Simulation summary

Li2Sn (Fm-3m); PET-OMAD-S (machine-learned potential); softest optical mode frequency at q = 0 (negative if unstable): 253.0 cm⁻¹
Ba8As4OH2 (I4/mmm), +0.5% uniaxial strain along [001]; DFT-PBEsol; atomic volume: 29.8 Å3/atom
Ni2PtSi6 (P-3m1); SevenNet-0 (machine-learned potential); heat of formation: -0.40 eV per atom
AgBiCl4, 2D slab, uniaxially strained by +4% along a shortest lattice vector, transverse dimensions unchanged; DFT-PBE; IP: 6.65 eV
Al2CO (P-6m2), P = 3 GPa; GW (G0W0@PBE); theoretical minimum vertical band gap: 3.377 eV
ordered ZnS0.5Se0.5 (R3m); WC (remark: doubtful: it includes the strain energy of another functional's geometry); heat of formation: -0.75 eV per atom
AlAs2In2Sb (I-4m2), -3% biaxial strain parallel to (001), zero out-of-plane strain; DFT-PBE; softest optical mode frequency at q = 0 (negative if unstable): 32.99 cm⁻¹
In2Ga2AsSb3 (Pmm2); PET-OMat-S (machine-learned potential); Debye temperature ΘD from the average sound velocity: 216.0 K